Computed values

| formula | symmetry | theory | result |
|---|---|---|---|
| MoNi2Si2 | Pbcm | DFT (r2SCAN) | formation energy from the elements -0.45 eV per atom |
| monoclinic Zn₂NiSr₃Sb₄ | P2₁/m | DFT (r2SCAN) | net spin moment 0.00 μB per atom |
| rock-salt SnSe (3 1 1) surface | Fm-3m | r2SCAN+rVV10 | E_surf 0.35 J m⁻² |
| orthorhombic BiBa₂RbTe | Pnma | r2SCAN+rVV10 | net spin moment 0.00 μB per atom |
| hexagonal FeRe₃B₄ | P-6m2 | DFT (r2SCAN) | mean atomic volume 10.3 Å3/atom |
| cubic TeO₃ | Fd-3m | derived from G0W0 from HSE06 | band gap increase from HSE06 to G0W0 1.32 eV |
| triclinic MoW₂O₇ | P1 | r2SCAN+U+rVV10 | largest atomic magnetic moment 1.68 Bohr magnetons; saturation magnetisation μ_0M_s 0.00 T; min(E_non-FM) − E_FM -11 meV per magnetic atom |
| triclinic BeB₉O₁₆H₃ | P1 | DFT (r2SCAN) | mean atomic volume 7.0 Å3/atom |